a single Ru adatom at a B step (with a triangular microfacet) of Ir(111) by DFT-PBEsol (remark: the same calculation in r2SCAN+rVV10 missed its lab check on metal adatoms; functionals disagree on its spin) → adsorption energy of the adatom attached to the step from the lower terrace, free-atom reference (negative = bound) -6.813 eV